Within Boltzmann equation in PET-MAD, on a structure that the potential relaxed and DFT didn't, TlGa<sub>5</sub>Te<sub>8</sub> (P2, no. 3) (temperature: 300) is found to have an average lattice thermal conductivity at room temperature from the Boltzmann transport equation with a machine-learned potential of 0.57 W/m·K, a largest principal value of the lattice thermal conductivity tensor at room temperature (machine learning interatomic potential, phonon BTE) of 0.81 W/m·K, a lattice thermal conductivity along the least conductive direction at room temperature (BTE, machine-learned potential) of 0.11 W/m·K, a max/min LTC anisotropy at room temperature (MLIP-BTE) of 7.48, a mean phonon thermal conductivity κ<sub>ph</sub> at room temperature for isotopically pure material (Boltzmann transport, machine-learned force field) of 0.58 W/m·K and an average phonon linewidth-to-frequency ratio at room temperature from the Boltzmann transport equation with a machine-learned interatomic potential of 3.38 %.